{"formula": "SiHI2 adsorbed on Si-terminated PtSi(011) (axes b < a < c) precovered with 3.8 CH2CHCH2 per nm²", "case": "1.58 nm² cell", "xc": "r²SCAN+rVV10//rev-vdW-DF2", "remark": "the same calculation in rev-vdW-DF2 missed its lab check on clean surfaces", "formation energy (against HI(g), SiH4(g) and H2(g)) [eV]": -2.29, "change in adsorption energy from the clean surface (positive if weaker) [eV]": 0.57}
{"formula": "SiH3SiH2 adsorbed on Si-terminated C54-TiSi2(111) precovered with 10.3 Cl per nm²", "case": "1.36 nm² cell", "xc": "rev-vdW-DF2", "remark": "this method missed its lab check on clean surfaces; the surface itself rearranges; the layer rearranges into a higher form than its reference, and a lower one may exist; the layer has a lower arrangement that the search missed; may include a further rebuilding of the surface", "formation energy (against SiH4(g) and H2(g)) [eV]": -0.26, "change in adsorption energy from the clean surface (positive if weaker) [eV]": 0.27}